Computed values

Ag4ZnIn2 (C2/m), (100) surface, 5.8 Å film; optB88-vdW (remark: doubtful); density of states N(E) averaged over approximately E_F ± 0.2 eV: 0.419 states/eV per atom
ZnLaSi(110) (No. 109), 4.5 Å film; DFT-HSE06; workfunction: 3.08 eV
orthorhombic yttrium nickelate(001), 7.7 Å film; CHGNet 0.3.0 (machine-learned potential); surface energy σ: 0.94 J m-2
Y8TeSeS6 (No. 71); DFT-r2SCAN; density ρ: 5.104 g/cc; ⟨d_NN⟩: 2.732 Å; length of lattice vector a: 7.951 Å; b-axis length: 8.036 Å; length of lattice vector c: 11.30 Å; mean Se–neighbor distance (6 nearest neighbors): 2.913 Å
AuPd3Te8 (No. 12); r2SCAN+rVV10+SOC; density of states N(E) averaged over approximately E_F ± 0.4 eV: 0.499 states/eV per atom
Cu5Pd2Rh(100) (No. 139), 3.8 Å film; DFT-HSE06; calculated electronic band gap: 0.00 eV
Pt2RhTi3, (110) slab, about 8 Å thick ({110} on the underlying tetragonal axes), with Pd for the outermost Pt; HISS; density of states N(E) averaged over approximately E_F ± 0.2 eV: 0.382 states/eV per atom; spin polarization ratio near the Fermi energy: 5.60 %; largest on-site spin moment: 1.395 μ_B
Pd2Ca6Ge (No. 189); DFT-HSE06 (remark: doubtful: it includes the strain energy of another functional's geometry); formation enthalpy: -0.54 eV per atom